Crystal, Space group, Case, Method, Calculated band gap [eV]
InAlSe3, Cmc21, -1.5% biaxial strain in the (010) plane, rev-vdW-DF2, 1.09